formula  space group  system  method  remark  result  measured
ordered Hf0.5Ti0.5SSe  -  indium replacing hafnium in a sheet, 25% In doping  r²SCAN  -  DOS within ~0.4 eV of E_F 0.142 states/eV per atom  -
MoTaN2  P-3m1, no. 164  -  PBE  -  DOS within ~0.2 eV of E_F 0.402 states/eV per atom; mean magnitude of the group velocity on the Fermi surface 6.024 10⁵ m/s  -
AlF3  Pm-3m  neutral F vacancy, 32-atom cell  vdW-DF-C09  -  net μ_spin per cell 1 μ_B; maximum local spin moment 0.306 μ_B  -
Mn2P2S3Te3  Cm  sheet, 1 layer  PBE  doubtful: it includes the strain energy of another functional's geometry  E_f -0.24 eV/atom  -
2H-SnS2  P-3m1  sheet, 3 layers  LDA  -  electron affinity χ 5.53 eV  SnS2 (P-3m1): electron affinity = 4.16 eV (single crystal, 300 K, slight surface contamination, possible band bending, XPS and IPES)
ordered Sc0.5In0.5N (11-20)  R-3m, no. 166  thickness t = 14.8 Å  PBE  -  E_vac − E_VBM 4.21 eV  -
LaSi2NbO8  I-4m2  -  MACE-MPA-0 (machine-learned potential)  -  compression modulus 163 GPa  -
TiNb4N5 (110)  I4/mmm, no. 139  thickness t = 4.4 Å  PBE  -  average nearest-neighbor distance 2.137 Å; distance between the top and bottom atomic planes of the slab 2.442 Å; shortest interatomic distance d_min 2.022 Å  -
GePtS2Se2  -  sheet  HSE06  -  electron affinity χ 4.56 eV  -
Ge3Si2C  Cm, no. 8  neutral germanium-site vacancy (site 2 of 6), supercell of 36 atoms  PBEsol  -  maximum host-atom displacement 0.510 Å  -
Pd3PtTe4  P-3m1  -  r²SCAN  doubtful: it includes the strain energy of another functional's geometry  E_f -0.31 eV/atom  -
Al4Ni5Cu7  P-43m, no. 215  -  PET-OMat-S (machine-learned potential)  -  E_f -0.29 eV/atom  -
ordered Zr0.5Ti0.5GeSi (100)  C2, no. 5  thickness t = 6.6 Å  PET-MAD-S 1.6 (machine-learned potential)  -  E_surf 1.49 J/m^2  -
SnBa (001)  Cmcm, no. 63  thickness t = 9.5 Å  PBE  -  vacuum work function 2.98 eV  -
ordered InTe0.25Se0.25S0.5  P3m1, no. 156  neutral tellurium-site vacancy, -1.5% biaxial strain in the (0001) plane of the ordered structure, 32-atom supercell, referenced to the pure elements  r²SCAN+D3(BJ)+SOC  doubtful: it includes the strain energy of another functional's geometry  E_form 1.33 eV  -
ordered Ge0.5Si0.5O2  P-42_1m, no. 113  -  HSE06@PBE  -  computed E_g^dir 4.724 eV  -